DFT results

HSE06@PBE predicts that HfSi2O6 in C222, no. 21 (at a pressure of 2 GPa) has a calculated band gap E_g of 6.74 eV.

GGA-PBEsol gives Sr2GaTaO6 in P4/mbm, no. 127 a calculated band gap E_g of 1.71 eV.

GGA-PBEsol predicts that PdSi4 in Ccce has a calculated band gap E_g of 0.00 eV.

PBE+D3 gives wurtzite ZnS in P63mc a calculated band gap E_g of 2.24 eV. Measurements on it find a band gap of 3.91 eV (2H, 2 K, gap at Gamma).

optB88-vdW predicts that InGaPSb in R3m, no. 160 has a calculated band gap E_g of 0.00 eV.

PBE0@PBE predicts that PbZnS2 in Cm (+1.5% biaxial strain in the (010) plane) has a calculated band gap E_g of 2.22 eV.

DFT-LDA predicts that NbWS2Se2 in P3m1, no. 156 (+3% biaxial strain parallel to (0001), zero out-of-plane strain) has a calculated band gap E_g of 0.00 eV.

GGA-PBEsol gives Ge3N4 in I-43d (+2.4% uniaxial strain along [110]) a calculated band gap E_g of 1.66 eV.

r²SCAN+rVV10 predicts that MnCrGa2 in Fm-3m, no. 225 has a calculated band gap E_g of 0.00 eV.

GGA-PBE predicts that Cu2AuAl in Fm-3m (at 7.5 GPa) has a calculated band gap E_g of 0.00 eV.

GGA-PBE predicts that Sc3InN4 in Pmmm has a calculated band gap E_g of 0.73 eV.

r²SCAN gives YTaBr7Cl in P1, no. 1 a calculated band gap E_g of 1.69 eV.